r²SCAN gives a F dopant on an O site in monoclinic Ca6Ge2O (P21/c, no. 14) (on 1 of 4 sublattice sites) a substitution energy of 1.12 eV.

HSE gives a Te dopant on a Br site (4-fold site) in tetragonal CsLi2Br3 (P-4m2, no. 115) (on 1 of 24 sublattice sites) a substitution energy of 3.11 eV.